Calculated properties

* LuMg(100)/Sr<sub>3</sub>GeO(010) contact, fit 3: r2SCAN+rVV10 with HSE06 band edges (remark: this method failed a lab check: a barrier's change between two metals on one substrate) electron barrier height 0.417 eV, hole barrier height 0.240 eV